Computed values

The (010) surface of Rb2BeF4 (Pnma) (ending in F over Rb2BeF2, from the bulk band edges) was studied in DFT (r2SCAN), where its VBM depth below vacuum equals 8.1 eV.

Within DFT (r2SCAN), a neutral O vacancy in KNO2 (Cm) (O-rich) is found to have an E_f of 2.5 eV.

Within r²SCAN+rVV10 with HSE06 band edges, bromine on the oxygen site in BrOPr (P4/nmm, #129) (remark: further charges may be stable) is found to have an emission linewidth at 300 K for hole capture by the 0 charge state of 0.52 eV.

The (001) facet of intermetallic MgZrNi2Bi2 (I-42d, #122) (terminated by MgZrBi2 over 2 Ni, from the bulk band edges) was studied in DFT (r2SCAN), where its conduction band minimum below the vacuum level equals 3.4 eV.

Within DFT (r2SCAN), the (01-12) facet of FeRh4Si2 (iron rhodium silicide) (R-3m, #166) (terminated by half a plane of Fe over 2 Rh) is found to have a work function φ of 4.2 eV.

The (001) surface of FeSbS (P21/c) (ending in Sb over S) was studied in DFT (r2SCAN), where its work function φ equals 4.7 eV.

Within hybrid DFT (HSE06), the (11-20) surface of Nd3MnAlS7 (P63) (ending in Nd over NdS2, from the bulk band edges) (remark: 4f levels left out) is found to have a conduction band minimum below the vacuum level of 1.7 eV.

Within r²SCAN with HSE06 band edges, a zinc-for-lithium substitution in Li2W2O7 (lithium tungsten oxide) (P-1, #2) (on the 2i (0.14, 0.5, 0.77) site) (remark: further charges may be stable) is found to have a no. of unpaired electrons for defect charge +1 of 0.00 and a no. of unpaired electrons for defect charge 0 of 1.